First-principles data

Ti5Fe2GeC5 [P4/mmm] by GGA-PBEsol => max. atomic moment 1.49 μ_B, magnetization 0.00 T, absolute DOS spin polarization at E_F 0.00 %, ferromagnetic stabilization energy relative to the lowest competing magnetic order -45 meV per magnetic atom
Ru2Cu2O5 [P1] by r²SCAN => max. atomic moment 1.00 μ_B, magnetization 0.05 T, absolute DOS spin polarization at E_F 18 %
TcTiCa2O6 [P21/c] by r²SCAN => max. atomic moment 1.59 μ_B, magnetization 0.00 T, ferromagnetic stabilization energy relative to the lowest competing magnetic order -61 meV per magnetic atom
UMn2CdO6 [Ibca] by r2SCAN+U => max. atomic moment 4.16 μ_B, magnetization 0.00 T, ferromagnetic stabilization energy relative to the lowest competing magnetic order -6 meV per magnetic atom
IrCo [P63/mmc] by r²SCAN => max. atomic moment 2.17 μ_B, magnetization 1.20 T, absolute DOS spin polarization at E_F 53 %, ferromagnetic stabilization energy relative to the lowest competing magnetic order 69 meV per magnetic atom
FeAl15C12 [R3m] by r²SCAN => max. atomic moment 3.28 μ_B, magnetization 0.00 T, ferromagnetic stabilization energy relative to the lowest competing magnetic order -70 meV per magnetic atom
Zn4Pd3Co2 [P-3m1] by r²SCAN (remark: the magnetic order is undecided) => max. atomic moment 1.89 μ_B, magnetization 0.00 T, absolute DOS spin polarization at E_F 0.00 %, ferromagnetic stabilization energy relative to the lowest competing magnetic order -4 meV per magnetic atom
NiMnSc2O6 [R3] by r2SCAN+U (remark: the magnetic order is undecided) => max. atomic moment 2.57 μ_B, magnetization 0.11 T, ferromagnetic stabilization energy relative to the lowest competing magnetic order -5 meV per magnetic atom